{"formula": "trigonal Te", "case": "molybdenum interstitial defect", "xc": "HSE", "remark": "an unsure finite-size correction; a lower state may be missing; a charge may not be stable; this method missed its lab check on levels", "E_ZPL (electron capture, initial charge +2) [eV]": 0.36, "relaxation energy for electron capture in charge state +2 [eV]": 0.12, "mean phonon energy ħω for electron capture at q = +2 [meV]": 9, "S (Huang–Rhys, lower bound) for e⁻ capture at q = +2": 12.8, "classical activation energy for non-radiative electron capture by a centre of charge +2 [eV]": 0.13, "emission peak energy for radiative electron capture in charge state +2 [eV]": 0.24}